At the r2SCAN level, copper at the iron position (site 1 of 2) in Fe₃Pd₅ (P4/mmm) (8.33% Cu substitution) shows an average DOS within approximately ±0.4 eV of the Fermi level of 0.641 states/eV per atom, a DOS spin polarization near EF of -55.85 %, a M_tot per cell of 41.41 μ_B and a maximum spin magnetic moment on a single atom of 3.362 μ_B.

At the r²SCAN+D3(BJ) level, Cu₂GeS₂Se (Imm2) (remark: doubtful: it includes the strain energy of another functional's geometry) shows a ΔEf of -0.41 eV atom⁻¹.